r²SCAN+D3(BJ)-ATM run on SbSeCl (C2/m), sheet, 4 layers finished: direction-averaged hole mass mh (harmonic mean) = 0.607 m0
r2SCAN run on Ni9Sn2Sb (P4/mmm), iron incorporated on the nickel sublattice (site 4 of 4), 1 out of 36 finished: electronic DOS in a window of about ±0.4 eV centered on the Fermi energy = 0.622 states/eV per atom, near-EF spin polarization = -3.85 %, total spin moment ms of the cell = 2.15 μB, highest spin magnetic moment among all atomic sites = 2.781 μB